With r²SCAN+rVV10, we obtain for a surface O atom (bonded to Si, and to Si of the adsorbate; 0.1 Å above the adsorbate-free surface's top heavy atom) beside the adsorbed product of the step O-SiH2(NEt2)* + NH3 → O-SiH2(NH2)* + HNEt2 (earlier: SiH2(NEt2)2 binds at O-H and loses NEt2 as HNEt2) on α-cristobalite SiO2(101) with 4.9 single silanols per nm² (coverage 0.61 per nm²) (remark: the product may have lower forms) a bond distance R(O–Si) of 1.60 Å and a surface–adsorbate O–Si bond length of 1.62 Å.